First-principles data

| Formula | Space group | Functional | Result |
|---|---|---|---|
| CaGdAlO4 | Cmcm | DFT-r2SCAN | net spin moment 0.00 μB/atom |
| CsSc16Hf6Te36 | P2/m | r2SCAN+rVV10 | energy above the lowest-energy combination of other phases 25 meV/atom; D(EF) 0.17 per eV per atom |